Calculated properties

Formula; Space group; System; Functional; Remark; Result
chalcopyrite ZnSiAs2; -; Si(i) defect; r2SCAN with HSE06 band edges; -; emission FWHM at 300 K for hole capture in charge state +1 0.25 eV
O8 Ti1 Zr3; I-42m, #121; Nb(Zr) defect, 4d position, fractional coordinates 0, 0.5, 0.25; r2SCAN with HSE06 band edges; further charges may be stable; emission FWHM at 300 K for hole capture in charge state 0 0.66 eV
MgP2O6; C2/c; Li on Mg's site, site 4c at 0.25 0.25 0; r2SCAN with HSE06 band edges; further charges may be stable; full width at half maximum of the emission band at 300 K for electron capture at charge 0 0.96 eV
rock-salt CaSe; -; Mn(Ca) defect; r2SCAN+rVV10 with HSE06 band edges; -; full width at half maximum of the emission band at 300 K for electron capture at charge +1 0.42 eV
Mg4 N4 Ti1; P-1, #2; C(N) defect, Wyckoff 2i, at 0.49 0.81 0.89 in direct coordinates; r2SCAN with HSE06 band edges; -; full width at half maximum of the emission band at 300 K for electron capture at charge 0 0.49 eV
CaPbF6; Fm-3m; Li on Ca's site; r2SCAN with HSE06 band edges; further charges may be stable; full width at half maximum of the emission band at 300 K for electron capture at charge 0 0.82 eV
Ge1 O16 Sn7; Immm, #71; Al(Ge) defect; r2SCAN with HSE06 band edges; further charges may be stable; full width at half maximum of the emission band at 300 K for electron capture at charge 0 0.65 eV
beta-Li3PO4; Pmn21; C on O's site, site 4b at 0.21 0.69 0.4; r2SCAN with HSE06 band edges; -; emission FWHM at 300 K for hole capture in charge state -1 0.84 eV
Ag2 Cd1 S2 Se2 Sn1; Fmm2, #42; Sb(Sn) defect; r2SCAN+rVV10 with HSE06 band edges; -; emission FWHM at 300 K for hole capture in charge state 0 0.28 eV
Cs1 Er1 Se3 Zn1; Cmcm, #63; F(Se) defect, 8f site at (0, 0.38, 0.56); r2SCAN+rVV10 with HSE06 band edges; -; emission FWHM at 300 K for hole capture in charge state -1 0.51 eV
As1 Fe1 S1; P21/c, #14; P(S) defect; r2SCAN with HSE06 band edges; -; full width at half maximum of the emission band at 300 K for electron capture at charge 0 0.23 eV
Bi3(TeO6)(BO3); P63; Bi vacancy; r2SCAN with HSE06 band edges; further charges may be stable; full width at half maximum of the emission band at 300 K for electron capture at charge -2 0.68 eV